At the r²SCAN+SOC level, MoPt2-type WPt2 (remark: not checked against measurements) shows a spin-summed Fermi surface area of 32.6 Å⁻², a v_F (Fermi-surface average) of 6.28 ×10⁵ m/s and a density of states at the Fermi level of 0.569 states/(eV atom).
According to LAK, HfOsGe (P-62m) (remark: not checked against measurements; the lattice has imaginary phonons at 295 K in one or more functionals) has a spin-summed Fermi surface area of 19.0 Å⁻², a v_F (Fermi-surface average) of 5.75 ×10⁵ m/s and a density of states at the Fermi level of 0.392 states/(eV atom).